Simulation summary

- a-HfO₂ slab with 6.7 surface OH per nm², reaction C2H3O2* + H2O → AcOH + OH* at a full inhibitor layer of acetic acid (bound by AcOH + OH* → C2H3O2* + H2O; 6.7 per nm²), 1.19 nm² slab cell, gas phase at 10 Pa: transition-state theory on ωB97M-V//r²SCAN+rVV10 (remark: r2SCAN+rVV10 missed its lab check on layers' densities and losses; a lower path may exist; an unconfirmed saddle; one patch of a glass that a learned potential made; the top comes before the co-reactant splits; with estimated vibrations) Arrhenius E_a of the reaction from the adsorbed state at 250 °C 1.20 eV, base-10 logarithm of the unimolecular rate constant from the adsorbed state in s⁻¹ at 250 °C 3.1, log10 of the backward rate constant (s⁻¹) at 250 °C 11.2, log10 of the reaction probability at 250 °C -9.0
- non-crystalline SiO₂ (OH coverage 4.1 nm⁻²) carrying the adduct of O-H* + Ru(cymene)(chd) → O-Ru(cymene)(chd·H)*, reaction Ru(cymene)(chd·H)* + H2 → Ru(chd·H)(H2)* + cymene (with further changes of bonds), 1.45 nm² slab cell, gas phase at 10 Pa: transition-state theory on ωB97M-V//r²SCAN+rVV10 (remark: not checked against measurements; a lower path may exist; one patch of a glass that a learned potential made; the precursor's own reaction is doubtful; the saddle covers only part of the step; the slab has a lower form; with estimated vibrations) Arrhenius E_a of the reaction from the adsorbed state at 250 °C 1.49 eV, base-10 logarithm of the unimolecular rate constant from the adsorbed state in s⁻¹ at 250 °C -2.7, log10 of the reaction probability at 250 °C -14.0
- bare W(110) surface, reaction Ru(tmm)(CO)3 → C7H5O3Ru* + H* (by C-H scission; Ru(tmm)(CO)3 = tricarbonyl(trimethylenemethane)ruthenium) at a full inhibitor layer of aniline (bound by aniline → C6H6N* + ½ H2; 2.7 per nm²), less one molecule per cell,, 1.48 nm² slab cell, gas phase at 10 Pa: transition-state theory on rev-vdW-DF2//r²SCAN+rVV10 (remark: not checked against measurements; with estimated vibrations) Arrhenius E_a of the reaction from the adsorbed state at 250 °C 0.47 eV, base-10 logarithm of the unimolecular rate constant from the adsorbed state in s⁻¹ at 250 °C 8.6, log10 of the backward rate constant (s⁻¹) at 250 °C 5.7, log10 of the reaction probability at 250 °C 0.0
- TiN(111) capped by 1 ML O in the next-layer N positions, with one in three O bearing H, reaction Ru(tmm)(CO)3 → Ru(tmm)(CO)2* + CO (Ru(tmm)(CO)3 = tricarbonyl(trimethylenemethane)ruthenium) at a full inhibitor layer of 3-hexyne (bound by hexyne + H* → C6H11*; 3.1 per nm²), less one molecule per cell,, 1.62 nm² slab cell, gas phase at 10 Pa: transition-state theory on optB88-vdW//r²SCAN+rVV10 (remark: not checked against measurements; a spectator ligand has slipped on or left its metal; from a constrained structure, not a true saddle; the true top may be higher; with estimated vibrations) Arrhenius E_a of the reaction from the adsorbed state at 250 °C 2.88 eV, base-10 logarithm of the unimolecular rate constant from the adsorbed state in s⁻¹ at 250 °C -14.4, log10 of the reaction probability at 250 °C -27.4